| Formula | Space group | Case | Method | Volume [A^3/atom] |
|---|---|---|---|---|
| ordered Sn2Se1.5S1.5 | P2/m | - | rVV10 | 25.6 |
| CaCu2SiO4 | I-42m | - | HSEsol | 11.6 |
| C3Si4Sn3 | R3m | (0001) plane strained biaxially by +3% | PET-OMat-S (machine-learned potential) | 18.9 |
| AgAsLa | P63/mmc | - | optB88-vdW | 24.5 |